[r²SCAN] bismuth rhodium telluride (BiRhTe) in Pmn2₁: C11 = 149 GPa, C12 = 82.8 GPa, C13 = 54.9 GPa, C22 = 143 GPa, C23 = 64.4 GPa, C33 = 198 GPa
[r2SCAN+rVV10] strontium vanadium sulfide (Sr₂VS₄) in P2₁/m: C46 = -5.6 GPa
[r²SCAN] praseodymium osmium boride (PrOs₂B₂) in Fddd: C44 = 45.8 GPa, C55 = 67.3 GPa, C66 = 91.8 GPa
[r²SCAN] gallium oxide in R-3: C15 = 12.8 GPa
[r²SCAN] intermetallic Sr₂CaZn₉ in R-3m: C11 = 80.9 GPa, C12 = 41.4 GPa, C13 = 33.9 GPa, C33 = 103 GPa, C44 = 22.1 GPa, C14 = -3.3 GPa
[r²SCAN] Na₂O₉P₂U in Pna2₁: C44 = 9.0 GPa, C55 = 27.1 GPa, C66 = 22.2 GPa
[r2SCAN+U] zinc aluminum vanadium oxide (ZnAlVO₄) in Imma: C11 = 329 GPa, C12 = 101 GPa, C13 = 158 GPa, C22 = 338 GPa, C23 = 152 GPa, C33 = 288 GPa
[r²SCAN] copper magnesium tungsten oxide (CuMg₂WO₆) in P2₁/c: C46 = -4.5 GPa
[r²SCAN] Sr2TiO(AsO4)2 in Cc: C11 = 187 GPa, C12 = 57.5 GPa, C13 = 72.1 GPa, C22 = 193 GPa, C23 = 60.3 GPa, C33 = 116 GPa
[r²SCAN] F₇SbSr in P-1: C45 = 0.7 GPa, C46 = 0.7 GPa, C56 = 3.2 GPa
[r²SCAN] copper silicide (Cu₁₃Si₂) in P-1: C45 = 28.2 GPa, C46 = -1.6 GPa, C56 = -0.7 GPa
[r2SCAN+U] Ba2CaCuV2F14 in C2/c: C11 = 90.1 GPa, C12 = 45.1 GPa, C13 = 28.1 GPa, C22 = 100 GPa, C23 = 36.3 GPa, C33 = 106 GPa
[r2SCAN+U] Y3CoO6 in Cmc21: C44 = 55.9 GPa, C55 = 38.6 GPa, C66 = 40.3 GPa
[r²SCAN] Y5Ir2In4 in Pbam: C11 = 121 GPa, C12 = 44.6 GPa, C13 = 61.7 GPa, C22 = 139 GPa, C23 = 54.0 GPa, C33 = 111 GPa
[r²SCAN] Y5SiS4 in I4/m: C11 = 195 GPa, C12 = 46.1 GPa, C13 = 27.1 GPa, C33 = 219 GPa, C44 = 40.7 GPa, C66 = 57.5 GPa
[r2SCAN+rVV10] C₇H₅NdO₇S in P-1: C44 = 15.5 GPa, C55 = 26.0 GPa, C66 = 15.7 GPa, C14 = 6.9 GPa, C15 = 5.8 GPa, C16 = 2.7 GPa